Simulation summary

[r2SCAN] ordered Zr0.5Ti0.5GeSi [C2], (001) biaxial strain, ε = +1%: lattice constant a = 5.104 Å, lattice constant b = 8.752 Å, lattice constant c = 5.100 Å, density = 5.726 g/cm³, mean distance to the nearest neighbour = 2.640 Å, shortest distance from Si to its first shell of neighbours = 2.625 Å
[PBE] GaAgNi8Zr2 [R3m]: lattice constant a = 4.829 Å, lattice constant c = 23.59 Å, density = 8.675 g/cm³, mean distance to the nearest neighbour = 2.531 Å, shortest distance from Zr to its first shell of neighbours = 2.804 Å, longest distance from Zr to its first shell of neighbours = 2.965 Å
[PBEsol] Ni2Pd3Co [Amm2], (001) biaxial strain, ε = +1%: lattice constant a = 4.340 Å, lattice constant b = 2.670 Å, lattice constant c = 13.33 Å, density = 10.66 g/cm³, mean distance to the nearest neighbour = 2.531 Å, shortest distance from Pd to its first shell of neighbours = 2.518 Å
[r2SCAN] Al3PAs2 [Cmc21]: lattice constant a = 11.87 Å, lattice constant b = 6.855 Å, lattice constant c = 6.508 Å, density = 3.282 g/cm³, mean distance to the nearest neighbour = 2.401 Å
[PBE] germanium(II) sulfide, 2D slab: lattice constant a = 3.657 Å, lattice constant b = 4.453 Å, mean distance to the nearest neighbour = 2.423 Å, height between the outermost atoms = 2.562 Å, shortest distance from Ge to its first shell of neighbours = 2.423 Å, longest distance from Ge to its first shell of neighbours = 2.470 Å
[r2SCAN] rock-salt SnTe [Fm-3m], at 6 GPa: lattice constant a = 6.146 Å, density = 7.047 g/cm³, mean distance to the nearest neighbour = 3.073 Å, shortest distance from Sn to its first shell of neighbours = 3.073 Å, longest distance from Sn to its first shell of neighbours = 3.073 Å, change in volume = -10.22 % [experimental value: SnTe (cubic, Fm-3m) at ambient pressure: a = 6.298 Å, density 6.45 g/cm³]
[rev-vdW-DF2] 2H-tungsten(IV) telluride, (0001) biaxial strain, ε = -4.5%: lattice constant a = 3.390 Å, lattice constant c = 14.45 Å, density = 10.14 g/cm³, mean distance to the nearest neighbour = 2.722 Å, shortest distance from W to its first shell of neighbours = 2.722 Å, longest distance from W to its first shell of neighbours = 2.722 Å [experimental value: unstrained WTe2 (Pmn21): density 9.4 g/cm³]
[PBEsol] Mn3Mg2LiO8 [R3m], P = 15 GPa: lattice constant a = 5.584 Å, lattice constant c = 14.07 Å, density = 4.567 g/cm³, mean distance to the nearest neighbour = 1.875 Å, shortest distance from Mn to its first shell of neighbours = 1.867 Å, longest distance from Mn to its first shell of neighbours = 1.920 Å